Calculated properties

Q: What does ωB97X-D3(BJ) give for gaseous VCp(OH)⁺ (triplet, cation of: (cyclopentadienyl)(hydroxo)vanadium)?
A: The smallest vanadium–carbon internuclear separation (central atom to ligand) is 2.224 angstrom, the maximum centre-to-ligand V–C distance is 2.233 angstrom, the r(V-O) is 1.718 angstrom and the Cp–V–O bond angle is 173 deg.